DFT results

1. α-cristobalite SiO2(101) surface with a single-silanol density of 4.9 nm⁻², reaction O-VCl3* + H2O + H2O → O-VCl2(OH)* + HCl + H2O (co-reactant's ligand exchange; following O-H* + VCl4 → O-VCl3* + HCl; the grafted V is bonded to one O and one OH of the surface), 1.63 nm² cell: r2SCAN+rVV10 lower bound on the imaginary frequency of the transition state 160 1/cm